K3CoF6 (Fm-3m): calculated and measured properties

Lattice constant a: calculated: DFT (PBEsol) 8.726 Å | lab: 8.55 Å (cubic)
Density: calculated: DFT (PBEsol) 2.901 g/cm³; r2SCAN+U 3.06 g/cm³; PBE+U 2.9 g/cm³; r2SCAN meta-GGA 3.07 g/cm³ | lab: 3.11 g/cm³ (cubic)